When AuCu3-type In3Sc (space group Pm-3m, No. 221) is calculated with r²SCAN, the e-ph-limited resistivity at 300 K, minimised over current direction is 15.17 micro-ohm cm, the electrical resistivity anisotropy ratio (max/min) is 1.00, the Ziman resistivity ρ_e-ph at T = 77 K (r²SCAN) is 2.77 micro-ohm cm, the temperature coefficient of resistivity (TCR) due to electron-phonon scattering at 300 K, calculated with r2SCAN is 0.35 % per K, the electron transport lifetime τ_tr at 300 K (Drude model, r2SCAN) is 8.2 fs and the ħω_p (r²SCAN) is 6.27 eV.